First-principles data

At the r2SCAN+rVV10 with HSE06 band edges level, rhombohedral TlBiS2(01-12) on rhombohedral NaInSe2(10-14), coincidence cell 2 shows a VBO (TlBiS2 − NaInSe2) of 0.721 eV and a CBO (TlBiS2 − NaInSe2) of -0.663 eV.
According to HSE06 + SOC, the interface of GaAs1−xPx (x = 0.375) with In0.1875Al0.3125Ga0.5As0.8125Sb0.1875, pseudomorphic on GaAs(001) has a CBO (In0.1875Al0.3125Ga0.5As0.8125Sb0.1875 − GaAs0.625P0.375) of -0.0317 eV, a VBO (GaAs0.625P0.375 − In0.1875Al0.3125Ga0.5As0.8125Sb0.1875) of -0.356 eV, a calculated band gap of GaAs0.625P0.375 of 1.62 eV and a calculated band gap of In0.1875Al0.3125Ga0.5As0.8125Sb0.1875 of 1.23 eV.